First-principles data

Calculations on AgMn(PO₄)₂ (space group C2/m) with r2SCAN+U yield a mean spins with what they induce (Ag) of 1 μB and a mean spins with what they induce (Mn) of 3 μB. With r²SCAN, we obtain for Ca₃Co₂Cu₂P₄ (space group P3̄m1) (remark: With all its spins parallel, the crystal lies 21 meV per spin above this order in r2SCAN, which is far less than in the model. So its spins don't follow the model, and none of these values can be relied on) a mean spins with what they induce (Co) of 1.05 μB. Calculations on MnGa₂Br₆ (space group C2/c) with r2SCAN+U+rVV10 yield a mean spins with what they induce (Mn) of 5 μB. With r²SCAN, we obtain for Zn2MnTe3 (space group Cc) a mean spins with what they induce (Mn) of 4.92 μB. Calculations on KCuCoCl5 (space group C2/c) with r2SCAN+U+rVV10 yield a mean spins with what they induce (Cu) of 1 μB and a mean spins with what they induce (Co) of 3 μB. Calculations on Nb₃CrGa₂C₂ (space group P3m1) with r²SCAN yield a mean spins with what they induce (Cr) of 2.23 μB. Calculations on NiPS (space group Pmn2₁) with r²SCAN yield a mean spins with what they induce (Ni) of 0.59 μB. Calculations on K₂CuFeCl₆ (space group Fm3̄m) with r2SCAN+U yield a mean spins with what they induce (Fe) of 5 μB.